DFT results

gaseous Sr(allyl)2, name: bis(allyl)strontium by ωB97M-V//ωB97X-D3(BJ) → Sr 5s character of the excess-electron orbital in the relaxed anion 62 %, added-electron orbital character not attributable to occupied free-atom shells (geometry-optimized anion) 33 %, RMS radius of the excess-electron orbital in the relaxed anion 3.4 Å
gaseous Sr(C5Me5)2, name: bis(pentamethylcyclopentadienyl)strontium by ωB97M-V//ωB97X-D3(BJ) (remark: more diffuse functions might bind the anion more) → Sr 5s character of the excess-electron orbital in the relaxed anion 50 %, C 2s character of the excess-electron orbital in the relaxed anion 5 %, added-electron orbital character not attributable to occupied free-atom shells (geometry-optimized anion) 41 %, RMS radius of the excess-electron orbital in the relaxed anion 4.5 Å
gaseous SrCp, name: (cyclopentadienyl)strontium by ωB97M-V//ωB97X-D3(BJ) → Sr 5s character of the excess-electron orbital in the relaxed anion 87 %, added-electron orbital character not attributable to occupied free-atom shells (geometry-optimized anion) 11 %, RMS radius of the excess-electron orbital in the relaxed anion 3.1 Å